tetragonal SrTiO3 in I4/mcm, Pt on Ti's site, charge -1, spin 1/2, about C1 symmetry, nucleus: Ti with 6 O at 1.81 to 2.06 Å, 3.94 Å from the atom with the most spin / PBEsol on HSE06 geometries (remark: not checked against measurements; some of the distortion may be the host's own) / C_Q(⁴⁷Ti): -30.1 MHz
GaN, osmium on the gallium site (OsGa), charge +2, spin 1/2, about Cs symmetry, nucleus: Ga with 4 N at 1.92 to 2.01 Å, 3.19 Å from the atom with the most spin / PBEsol on HSE06 geometries / ⁶⁹Ga nuclear quadrupole coupling eQV_zz/h: 20.7 MHz / net spin within the atom's Voronoi cell: -0.001 electrons
trigonal LiNbO3, iridium on the lithium site (IrLi) / DD-RSH-CAM (remark: spin-orbit coupling matters here, and is left out; less sure for a partly filled d or f shell) / ε(+2/-2) − E_v: 5.00 eV / E_c − ε(+2/-2): 1.20 eV / ε(-2/-3) − E_v: 5.38 eV / E_c − ε(-2/-3): 0.81 eV / ε(-3/-4) − E_v: 5.66 eV / E_c − ε(-3/-4): 0.53 eV
c-[C(CH3)(O)CHCCCH]* → CH3C(O)CHCCCH* on Rh(100) / r²SCAN+rVV10//rev-vdW-DF2 (remark: the same calculation in rev-vdW-DF2 missed its lab check) / E_a from the adsorbed reactant: 1.19 eV
reactant complex of the gas-phase reaction CoCp(CO)2 + Si(OH)(OSiH3)3 → Co(OH)(CO)2 + Si(OSiH3)3(cyclo[CHCHCHCHCH]), singlet; second reactant: a molecular model of a lone silanol; surface modeled: silica / ωB97X-D3(BJ) / length of the Co–C bond that is cleaved in the reaction: 2.05 Å / Co–C Mayer BO (bond cleaved in the reaction): 2.18 / length of the Si–O bond that is cleaved in the reaction: 1.62 Å / Si–O Mayer BO (bond cleaved in the reaction): 1.35 / Co–O separation for the bond created by the reaction: 3.34 Å / Mayer bond index of the Co-O bond that the reaction creates: 0.00
Ru2Al3 in I4/mmm, no. 139, freestanding 0.87-nm-thick (110)-oriented thin film, 4 atomic layers / r2SCAN meta-GGA / Fermi-level DOS per atom: 0.410 states/(eV atom)
diamond (C), scandium on a lattice site (ScC), net spin 0 μB at charge +1 and 1 μB at charge 0 / HSE06 hybrid DFT (remark: the spin is unsure; may be a broken-symmetry spin state; such values missed their lab check) / emission FWHM at 0 K for electron capture in charge state +1: 0.14 eV / emission linewidth at 0 K for hole capture by the 0 charge state: 0.15 eV
NiCl2 adsorbed on the N(CH3)2-precovered Si-terminated NiSi2(111) surface (3.5 N(CH3)2/nm²), 1.15 nm² cell / RPBE//rev-vdW-DF2 (remark: the same calculation in rev-vdW-DF2 missed its lab check on clean surfaces; it may split as it lands) / adsorption energy E_ads (negative = bound): -1.30 eV / weakening of adsorption relative to the clean surface (positive if weaker): 0.84 eV
bare InP(110), neutral Be atom on In's site, 1.47 nm² cell / HSE06-D3(BJ)//r²SCAN+rVV10 (remark: r2SCAN+rVV10 missed its lab check; its electronic state is in doubt; may include the trapping of the dopant's carrier) / E_seg (layer 6 → top layer), negative if favorable: -0.40 eV / segregation energy from the 6th to the 2nd atomic layer, negative if favorable: -0.41 eV / energy change on moving the atom from the sixth layer to the third layer: -0.07 eV / segregation energy to the 4th atomic layer from the 6th (negative = energetically favored): -0.04 eV
GaAs (F-43m) with Ca on 6.25% of the Ga sites (1.4×10²¹ cm⁻³), periodic array of neutral dopants, at the undoped r2SCAN lattice, no spin-orbit coupling / TASK on r²SCAN geometries (remark: not checked against measurements) / fraction of spectral weight remaining in the unfolded band at the Fermi surface (FS): 61 % / Ca contribution to the band at the Fermi level: 5.1 % / fraction of the band on the replaced host atom prior to doping, at the Fermi surface: 1.7 %
ScAl in Pm-3m, no. 221, vacancy-mediated migration of nickel, on Al's site, paired with a vacancy of Al / optB86b-vdW on r²SCAN geometries (remark: not checked against measurements; the whole cell distorts, so it may depend on the cell's size; activation energies built on it missed their lab check) / barrier to long-range 3D migration: 2.25 eV / highest saddle-point energy for solute jumps, relative to the most stable solute–vacancy pair: 2.25 eV
the gas-phase protolysis MoI4 + HCOOH → Mo(HCOO)I3 + HI / ωB97M-V//ωB97X-D3(BJ) / Eckart transmission coefficient for the highest-energy transition state at 100 °C: 1 / Eckart transmission coefficient for the highest-energy transition state at 200 °C: 1 / Eckart transmission coefficient for the highest-energy transition state at 300 °C: 1 / Eckart transmission coefficient for the highest-energy transition state at 400 °C: 1
SiHI(ads) → SiI(ads) + H(ads) on tetragonal MoSi2(110) (Mo/Si termination) / rev-vdW-DF2 (remark: not checked against measurements) / Δ_rE for separately adsorbed species: -0.14 eV
adsorbed Zr monomer on ML 1T-HfS2 / r²SCAN+rVV10 (remark: may depend on the cell and k-mesh) / nearest-neighbor S distance at the lowest-energy site: 2.43 Å / vertical distance above the outermost atom of the clean surface, at the minimum-energy site: 1.07 Å / Bader charge at the lowest-energy site: 1.46 e / adatom local spin magnetic moment, magnitude, by Hirshfeld analysis at the energetically most favorable site: 1.02 μ_B
amorphous InGaZnO_x (In/Ga/Zn molar ratio 1/2/1), In atom (bonded to 6 O; 3.97 Å from the defect) at an O vacancy (charge +2; the missing O was bonded to 2 Ga and 2 Zn; nearest metals Ga at 2.1 Å, Zn at 2.2 Å, Zn at 2.5 Å, Ga at 2.6 Å and Ga at 3.4 Å) / r2SCAN meta-GGA (remark: such values missed their lab check, which had only other elements; a learned potential made the glass) / ¹¹⁵In nuclear quadrupole coupling constant (C_Q): 270 MHz / EFG asymmetry parameter η: 0.42
a-InGaZnO4 terminated by OH at an areal density of 6.9 nm⁻², band of the antisymmetric W-F stretch of F bonded to W (mixed with the W-O stretch of OH bonded to Ga and W; the lower in wavenumber of 2 such; one mode per cell) at the reacting site before the step O-WF5* + H2O → O-WF4(OH)* + HF (earlier: WF6 binds at O-H and loses F as HF), 1.2 nm² cell / r²SCAN+rVV10 (remark: not checked against measurements; one small patch, and a learned potential made the glass; less sure, as it couples to atoms that were held) / integrated IR absorption intensity per cell, polarised along the surface normal: 8.8 km/mol
non-crystalline In-Ga oxide of metal composition In:Ga = 2:1, In atom (bonded to 6 O at 2.07 to 2.32 Å), defect-free, quenched sample 7 / r²SCAN with semicore states (remark: such values missed their lab check, which had only other elements; a learned potential made the glass) / ¹¹⁵In nuclear quadrupole coupling constant (C_Q): 246 MHz
clean (0001) surface of ruthenium, band of the antisymmetric deformation of CH3 bonded to three Ru (2 modes per cell) at the reacting site after the step SiMe3* → SiMe2* + Me* (earlier: SiMe3(NMe2) dissociates at its bond to NMe2), 1.0 nm² cell / r²SCAN+rVV10 (remark: such values missed their lab check in r2SCAN+rVV10; the product may have lower forms) / intensity-weighted harmonic frequency ΣI_iω_i/ΣI_i: 1317 cm⁻¹ / harmonic frequency of the deuterated isotopologue (D replacing H): 955 cm⁻¹
ordered Hf0.5Zr0.5O2 in P21, no. 4, sodium on the zirconium site (NaZr), an ordered alloy, in the growth that favours it most, with chemical potentials relative to the elements of -2.29 eV for Na and -9.04 eV for Zr / r²SCAN with HSE06 band edges (remark: not checked against measurements) / defect formation energy at the valence band maximum (q = +1): 3.79 eV
(101) face of fluorinated anatase TiO2 (terminal F: 5.2 per nm², bridging F: 5.2 per nm²) after 1.7 O per nm² were each replaced by 2 F atoms, removal of one surface atom as TiF4(g), 1.16 nm² cell / r²SCAN+rVV10 (remark: not checked against measurements; a rebuilt layer, which a real surface needn't reach; an upper bound) / lowest removal energy found among the sites, with any ligands supplied by the surface: 1.54 eV
Mo3Al in Pm-3n, no. 223, one Ar atom captured by the Al monovacancy / r2SCAN meta-GGA (remark: not checked against measurements) / log₁₀(N_vac/N_host) for a trapped Ar fraction of 0.5 at T = 100 °C: -85.2 / log₁₀(N_vac/N_host) for a trapped Ar fraction of 0.5 at T = 400 °C: -47.9 / log₁₀(N_vac/N_host) for a trapped Ar fraction of 0.5 at T = 800 °C: -30.6
ZnO in the flat-layer P6_3/mmc-type hexagonal structure (planarity imposed), 25% of cation sites occupied by Cd, clamped to the wurtzite phase's (0001) plane at -3% biaxial strain, one quasi-random Zn36Cd12O48 cell / HSE06 on r²SCAN+rVV10 geometries (remark: not checked against measurements) / film energy relative to the wurtzite-type film: 347.5 meV per formula unit
GaAs in F-43m, no. 216, substitutional Se on the As site at the As-core 90° Shockley partial, Burgers vector 1/6⟨112⟩, line along ⟨110⟩, glide plane (111), core structure: glide set, with the double-period reconstruction, one defect per 16.0 Å of line / r2SCAN meta-GGA / d_NN(Se), bulk, q = +1: 2.56 Å / Löwdin charge of Se in the bulk, charge state +1: 0.00 e
non-crystalline In-Ga oxide of metal composition In:Ga = 1:2, Ga atom (bonded to 5 O; 3.92 Å from the defect) (the higher in coupling of 2 such) at an O vacancy holding one H (charge +1; as H on metal; the missing O was bonded to 3 In and 1 Ga; nearest metals Ga at 1.9 Å, In at 2.1 Å, In at 2.3 Å, In at 2.7 Å and In at 3.6 Å) / r2SCAN meta-GGA (remark: such values missed their lab check; a learned potential made the glass) / ⁷¹Ga C_Q: -11.4 MHz / EFG asymmetry parameter η: 0.65